Calculated properties

At the HSE06 level, ordered CdSe0.5Te0.5 (P-4m2) shows a theoretical energy band gap of 1.10 eV.
At the PBE0 level, w-BN (P63mc) shows a theoretical energy band gap of 7.29 eV. In the lab, BN (phase not stated) shows a band gap of 6.4 eV (300 K, indirect).